{"compound": "Fe6SiGe", "space_group": "Pm-3", "system": "1 + 1 superlattice", "method": "HSE06", "remark": "doubtful", "ΔHf [eV atom⁻¹]": -0.16}
{"compound": "tetragonal Co2CuFe3Ir2", "space_group": "P4mm", "system": "1 + 1 superlattice", "method": "LDA", "remark": "doubtful: it includes the strain energy of another functional's geometry", "ΔHf [eV atom⁻¹]": 0.08}